Computed values

HSE06 predicts that monoclinic SbAsO4 [P21/m] has a calculated least direct gap of 4.94 eV and a calculated band gap with spin-orbit coupling of 4.66 eV.

r2SCAN gives monoclinic Mn2Fe2NiBi4 [C2/m] a shear modulus of 21 GPa and a Young's modulus of 54 GPa.

HSE06 predicts that orthorhombic Cu2Si2S5 [Cmc21] has a calculated least direct gap of 3.10 eV.

r2SCAN predicts that monoclinic Sc4Zr11GeS30 [C2/m] has a bulk modulus of 37 GPa.

r2SCAN+rVV10 predicts that CaBeSi2S6 [I4/mcm] has a volume of 21.1 Å³ per atom.

r2SCAN predicts that interstitial H in LuFe2SiC [Cmcm] has a binding energy of one added H atom of -0.52 eV, a volume that one added H atom takes up of 1.6 Å³ and a change of the cell's net moment with one H atom added of 0.29 μB.

r2SCAN gives the (21-31) surface plane of trigonal Ba3Sr4Ge13 [P3] a surface energy of 0.55 J/m².

r2SCAN+rVV10 predicts that the (001) surface plane of orthorhombic Rb2AgVSe4 [Fddd] has a surface energy of 0.21 J/m².

r2SCAN gives the (001) surface plane of orthorhombic Ni10Ge2BTe3 [Amm2] a surface energy of 0.05 J/m².

r2SCAN predicts that the (001) surface of IrGe2 [P2/m] has a work function of 4.21 eV.

PBEsol predicts that the (10-13) surface of Mg2Cu3Be [P63/mmc] has a surface energy of 1.56 J/m².

r2SCAN gives orthorhombic HgZn2GaAsSe3 [Pmm2] an electronic permittivity by r2SCAN of 8.80.